Q: What does DFT-LDA give for BaMgAg2In2 (C2/m)?
A: The DOS near E$_{F}$ (about ±0.4 eV) is 0.506 states/eV per atom.

Q: What does HSE06 hybrid DFT give for Ag substituting for Cu in Ba2IrCu (R3m) (1 in 7)?
A: The DOS near E$_{F}$ (about ±0.4 eV) is 0.506 states/eV per atom.

Task: estimate the r²SCAN+D3(BJ)-ATM result for the (10$\bar{1}$0) surface of TiCu$_{2}$ (P6/mmm) (7.3 Å thick film).
Answer: DOS near E$_{F}$ (about ±0.2 eV) 0.947 states/eV per atom

Task: estimate the DFT (PBEsol) result for the (100) surface of Ni5In (Cmmm) (5.5 Å film).
Answer: net magnetic moment μ 0.36 μB/atom

Task: estimate the r2SCAN meta-GGA result for a Cl-for-Se substitution (site 2 of 3) in SnGeSeTe (P3m1) (1 out of 9).
Answer: a 4.249 Å, c-axis length 21.46 Å, doped-site bond distance d$_{avg}$, averaged over the 6 nearest neighbours 3.106 Å and relative change in mean atomic volume -0.419 %

Task: estimate the HSE12s result for a neutral Mg vacancy defect (site 1 of 2) in Mg$_{2}$CdZn$_{4}$O$_{7}$ (Cm) (supercell of 28 atoms).
Answer: calculated E$_{gap}$ (HOMO-LUMO) 0.727 eV, cell spin magnetic moment 2 μB and largest atomic spin magnetic moment 0.718 μB

Task: estimate the SOGGA result for ScBiO$_{3}$ (Pnma) (remark: doubtful: it includes the strain energy of another functional's geometry).
Answer: formation energy -2.41 eV per atom

Task: estimate the HSE06 hybrid DFT result for C substituting for P (site 3 of 5) in Mo8P5 (Pm) (1 in 10).
Answer: DOS near E$_{F}$ (about ±0.4 eV) 0.419 states/eV per atom